[DFT-r2SCAN] non-crystalline Ga-Zn oxide of metal composition Ga:Zn = 2:1, Ga atom (neighbours O at 1.81, 1.84, 1.86 and 1.90 Å; nearest metal Zn at 2.83 Å), non-defective cell, melt-quench realization 1 (remark: not checked against measurements; a learned potential made the glass): initial-state Ga 1s binding-energy shift (relative to its element's mean in the defect-free film) = -0.21 eV
[PBEsol on r2SCAN geometries] PdGe (Pnma), slip by [010] on (101), between atomic planes 1.60 Å apart, axes b < a < c (remark: not checked against measurements): unstable stacking fault energy (relaxed only along the normal) = 992 mJ/m²
[rev-vdW-DF2] H transfer from adsorbed CH3OH to adsorbed acac, giving Hacac* + CH3O*, on Ir(211), Hacac: acetylacetone (enol), acac: acetylacetonate: O-H distance in the transition state (breaking bond) = 1.47 Å, O-H distance in the transition state (forming bond) = 1.10 Å, magnitude of the transition state's imaginary frequency (rigid slab) = 457 cm-1, net Bader charge on the adsorbate in the transition state = -0.58 e, zero-point correction to the forward barrier = -0.12 eV
[harmonic transition-state theory on r2SCAN+rVV10//rev-vdW-DF2] the reaction RuO(dmpd)* → RuO* + dmpd* on Ru(10-11), dmpd: 2,4-dimethylpentadienyl (remark: the same calculation in rev-vdW-DF2 missed its lab check on barriers): log10 of the forward rate constant in s⁻¹ (200 °C) = 8.4, log10 of the forward rate constant in s⁻¹ (300 °C) = 9.2, log10 of the forward rate constant in s⁻¹ (400 °C) = 9.8, log10 of the backward rate constant in s⁻¹ (300 °C, per site at unit coverages) = 5.5
[optB88-vdW//r2SCAN+rVV10] amorphous TiO2 with 4.1 OH per nm², reaction O-[C6H11]* + Ru(EtCp)2 → O-Ru(EtCp)* + [C6H11]EtCp (Ru(EtCp)2 = bis(ethylcyclopentadienyl)ruthenium) at a full inhibitor layer of 3-hexyne (bound by hexyne + H* → C6H11*; 2.7 per nm²), less one molecule per cell,, 1.46 nm² cell (remark: not checked against measurements; one patch of a glass that a learned potential made): reaction energy (from the separated reactants to the adsorbed products) = -0.06 eV, reaction energy (from the separated reactants to the separated products) = 1.68 eV
[a collision-limit estimate on r2SCAN-D4//PBE0-D3(BJ)] gas-phase reaction Zn(OtBu)2 → Zn(OtBu) + OtBu (remark: not checked against measurements): log10 of an upper bound on the high-pressure rate constant in s⁻¹ (200 °C) = -17.9, log10 of an upper bound on the high-pressure rate constant in s⁻¹ (300 °C) = -11.3, log10 of an upper bound on the high-pressure rate constant in s⁻¹ (400 °C) = -6.6
[DFT (LDA)] orthorhombic antipolar HfO2 (space group No. 61, Pbca) containing yttrium on 12.5% of its cation sites and charge-balancing oxygen vacancies on 3.12% of its O sites, cell and ions relaxed to zero stress, single Hf28Y4O62 SQS cell: shortest edge of the pseudocubic cell = 4.998 Å, middle edge of the pseudocubic cell = 5.061 Å, longest edge of the pseudocubic cell = 5.194 Å
[rev-vdW-DF2] transfer of one hydrogen atom from adsorbed Mo(NH)Cl2 to the Mo/N-terminated β-Mo2N(001) surface to leave adsorbed MoNCl2 (remark: the barrier may be too low, as DFT didn't follow the whole path): N-H distance in the transition state (breaking bond) = 1.34 Å, magnitude of the transition state's imaginary frequency (rigid slab) = 1194 cm-1, net Bader charge on the adsorbate in the transition state = -1.12 e, zero-point correction to the forward barrier = -0.12 eV
[r2SCAN-D4//ωB97X-D3(BJ)] post-reactive complex for Ga(CH3)3 + Zn(C2H5)2 → Ga(C2H5)(CH3)2 + Zn(C2H5)(CH3) (ligand exchange, gas phase), multiplicity = 1 (remark: not checked against measurements): enthalpy at 298 K relative to the separated reactants = -35.9 kJ/mol
[r2SCAN+rVV10] a-Al2O3 (7.2 OH/nm²), band of the Al-O stretch of OH bonded to Al (mixed with the bend of OH bonded to Al; motion of the slab's own bonds; the 2nd highest in wavenumber of 3 such; one mode per cell), 1.1 nm² per periodic cell (remark: one small patch, and a learned potential made the glass): mean length of the stretching bonds = 1.734 Å, Cartesian force constant between the bond's two atoms (along the bond) = 19.3 eV/Å², share of the named motion in the band = 44 %
[r2SCAN with HSE06 band edges] wurtzite BeO (No. 186), Ti(Be) center (remark: this method missed its lab check on levels): zero phonon line (hole capture at charge 0) = 5.57 eV, relaxation energy (hole capture at charge 0) = 1.15 eV, mean phonon energy (hole capture at charge 0) = 103 meV, lower bound on the Huang Rhys factor (hole capture at charge 0) = 11.2, classical barrier to nonradiative capture (hole capture at charge 0) = 4.23 eV, emission width at 300 K (hole capture at charge 0) = 0.83 eV
[DFT-PBEsol] TiO2 (anatase, 8 f.u.) with Ti partially replaced by 1 Ga and 1 V, stress-free P-42m cell, most stable atomic arrangement found, axes from the ideal anatase unit cell (a ≤ b) (remark: not checked against measurements): lattice constant a = 3.744 Å, lattice constant b = 3.744 Å, lattice constant c = 9.628 Å, volume per formula unit = 33.74 Å³
[r2SCAN+rVV10] slab model of the orthorhombic Pca21 Hf0.5Zr0.5O2 (100) surface (free-standing, 6 cation layers), polarization along the c axis, alternating Hf/Zr layers, coverage of 2 NH3 per 26 Å² on each surface (remark: not checked against measurements): surface energy (mean of both faces, relative to the crystal and free NH3 at 0 K) = 0.58 J/m², energy relative to the bulk monoclinic (P21/c) phase and free NH3 at 0 K = 192.2 meV per cation, energy of the crystal that it was cut from relative to the bulk monoclinic (P21/c) phase = 38.7 meV per cation, energy change from the bare film (per NH3 taken up, negative if favorable) = -1.031 eV
[DFT (LDA)] HfO2:Al (6.25 cat%) in the monoclinic P21/c phase with compensating V_O on 1.56% of sites, Hf30Al2O63 SQS supercell, one configuration, matched to the polar phase's (001) plane at -1% biaxial strain, own lowest-energy orientation (remark: not checked against measurements): mean static permittivity (at fixed strain) = 17.2, static permittivity normal to the film (at fixed strain, with its long axis along the film's normal and its twofold axis in the film's plane) = 15.0, mean optical permittivity = 4.91, lowest principal static permittivity (at fixed strain) = 14.5, middle principal static permittivity (at fixed strain) = 18.4, highest principal static permittivity (at fixed strain) = 18.8
[r2SCAN+rVV10//rev-vdW-DF2] Si-terminated (210) surface of TiSi (indexed with b < c < a) with a layer of adsorbed O atoms, slab cell with a surface area of 0.97 nm² (remark: not checked against measurements; the surface itself rearranges; may be too high, as it was run without spin; may be far too high, as forms that rebuild the surface were set aside; the thin slab's top layer has slid): mean formation energy per adsorbate (21.5 per nm², against O2(g)) = -3.83 eV
[CCSD(T)//ωB97X-D3(BJ)] the gas-phase dissociation Rh(CO)(CNMe) → Rh(CO) + CNMe, CNMe: methyl isocyanide (remark: not checked against measurements): bond dissociation energy at 0 K = 1.85 eV